DFT results

## ordered Hg0.6Zn0.4S (R3m, no. 160), +2% biaxial strain in the (11-20) plane, other dimensions held
DFT (r2SCAN) results
energy relative to the unstrained cell: 8.277 meV/atom
mean in-plane stress, positive in tension: 2.810 GPa

## FeCu3C6N6 (P-31m, no. 162), -1.5% biaxial strain in the (11-20) plane, other dimensions held
DFT (PBEsol) results
mean distance to the nearest neighbour: 1.324 Å
shortest distance from Fe to its first shell of neighbours: 1.837 Å
longest distance from Fe to its first shell of neighbours: 1.840 Å

## Sr2PdGa3 (Fmmm)
DFT (r2SCAN) results
formation energy: -0.61 eV per atom

## HgGaSbSe (R3m, no. 160)
DFT (r2SCAN) results
formation energy: -0.29 eV per atom

## Mg2ZnSn3O6 (Cm)
DFT (r2SCAN) results
electron effective mass: 0.30 electron masses

## ZrSn2Te6 (P-31c, no. 163)
r2SCAN+D3(BJ) results
volume: 32.0 Å³ per atom

## MoV3O8 (P2/m, no. 10)
PET-OMat-S (machine-learned potential) results
remark: doubtful: it relaxed to a cell whose proportions differ from the given one's by over 8%
shear modulus (Hill average): 106.5 GPa
Young's modulus (Hill average): 273.8 GPa
Poisson's ratio (Hill average): 0.285
longitudinal speed of sound in a polycrystal: 8.530 km/s
transverse speed of sound in a polycrystal: 4.677 km/s
elastic Debye temperature: 704.4 K

## VCrB4 (Pmma, no. 51)
rVV10+SOC results
density of states within about 0.4 eV of the Fermi level: 0.532 states/eV per atom
largest spin moment on one atom: 1.226 μB
largest orbital moment on one atom, in size: 0.019 μB